{"compound": "adsorbed atomic chlorine on (0001)-oriented Ru bearing a complete hydrogen adlayer in fcc hollows", "system": "surface coverage 0.99 /nm²", "method": "RPBE", "remark": "not checked against measurements", "binding energy to the surface (negative if bound) [eV]": -1.87, "adsorption energy referenced to half a gas-phase Cl2 molecule [eV]": -0.57}
{"compound": "amorphous SiO2 with 4.1 OH per nm²", "system": "band of the Si-O stretch of OH bonded to Si (mixed with the motion of the slab's own bonds; one mode per cell) at the reacting site after the step O-H* + SiPh(OMe)3 → O-SiPh(OMe)2* + MeOH, 1.5 nm² cell", "method": "rev-vdW-DF2", "remark": "not checked against measurements; one small patch, and a learned potential made the glass; the product may have lower forms", "infrared intensity I_⊥ (per cell, field perpendicular to the surface plane) [km/mol]": 25}
{"compound": "amorphous InGaZnO4 of low density (4.75 g/cm³)", "system": "O atom (of a hydroxyl; neighbours Zn at 2.08 Å (which has 4 O), Zn at 2.13 Å (4 O), In at 2.17 Å (5 O); H at 0.971 Å; 0.97 Å from the defect) at interstitial H (charge -1; as a hydroxyl; nearest metals Zn at 2.5 Å, In at 2.6 Å, Zn at 2.6 Å, In at 3.0 Å and Zn at 3.0 Å)", "method": "r2SCAN meta-GGA", "remark": "such values missed their lab check; a learned potential made the glass; it may ionize in a larger cell; metals trap two of the electrons, and in HSE06 such forms are almost never as stable as charge +1", "oxygen-17 quadrupolar coupling C_Q [MHz]": -6.33, "η_Q": 0.55}
{"compound": "surface reaction CCHCHC(O)CHC(ads) + O(ads) → CCHC(O)CHCC(ads) + OH(ads) on Mo(110)", "method": "RPBE//rev-vdW-DF2", "activation barrier from reactants adsorbed at infinite separation [eV]": 2.08}
{"compound": "a free-standing (100) film of 6 cation layers cut from antipolar orthorhombic (Pbca) HfO2", "system": "indexed on a 10.0 × 5.2 × 5.0 Å cell, with 2 HCl taken up on each face per 26 Å² cell", "method": "r2SCAN+rVV10", "remark": "not checked against measurements", "⟨d(Cl–cation)⟩ for surface Cl bound to 1 cation [angstrom]": 2.39, "Bader charge averaged over surface Cl atoms with 1 cation–Cl bond [e]": -0.64, "average bond length d_avg of surface O coordinated to 4 metal atoms [angstrom]": 2.16, "average Bader charge on surface O atoms bonded to 4 cations [e]": -1.33, "mean cation–OH bond distance for 2-fold coordinated OH at the surface [angstrom]": 2.14, "average q_Bader of surface OH bound to 2 cations [e]": -0.67}
{"compound": "bare Si(100) slab with buckled Si–Si dimers in p(2×2) periodicity", "system": "reaction PH2(tBu) → PH2* + tBu* (PH2(tBu) = (tert-butyl)phosphine), surface cell area 1.18 nm²", "method": "HSE06-D3(BJ)//r2SCAN+rVV10", "remark": "r2SCAN+rVV10 missed its lab check on barriers; a higher saddle may lie on the way; a lower path may exist", "surface reaction barrier starting from the adsorbed state [eV]": 1.79, "apparent barrier (transition state vs. separated reactants) [eV]": -0.21}
{"compound": "alumina", "space_group": "R-3c, #167", "system": "α-Al2O3 structure type, tensile axis ∥ [0001], other σ_ij = 0", "method": "r2SCAN meta-GGA", "remark": "past the first instability in r2SCAN", "minimum eigenvalue of the acoustic tensor at 15% tensile strain [GPa]": -17.9, "minimum eigenvalue of the acoustic tensor at 17.5% tensile strain [GPa]": -93.7}
{"compound": "pristine RuAl (110) facet", "system": "C atom (bonded to 2 H and 2 C; C-C 1.48 to 1.52 Å) of intact adsorbed Ru(EtCp)2, at a coverage of 1.00/nm²", "method": "r2SCAN ΔSCF on r2SCAN+rVV10 geometries", "remark": "not checked against measurements; partly dissociated, with a bond stretched by over 18%; at best metastable, as a reacted form is lower", "core-level C 1s binding-energy shift (relative to C bonded to 2 H and 2 C in gaseous Ru(EtCp)2, after adding the adsorbate-free surface's work function) [eV]": -0.54, "initial-state part of the C 1s shift (relative to C bonded to 2 H and 2 C in gaseous Ru(EtCp)2, after adding the adsorbate-free surface's work function) [eV]": 1.99, "final-state (screening) part of the C 1s shift (relative to C bonded to 2 H and 2 C in gaseous Ru(EtCp)2, after adding the adsorbate-free surface's work function) [eV]": -2.53}